DFT results

crystal	symmetry	case	theory	remark	substitution energy [eV]
Sn2Mg	R32, #155	In replacing Mg, sublattice concentration 1/8	rev-vdW-DF2	doubtful: it includes the strain energy of another functional's geometry	0.12
Zn2Ag2Ba	I4/mmm, #139	Hg replacing Zn, sublattice concentration 1/10	r2SCAN+D3(BJ)	-	-0.45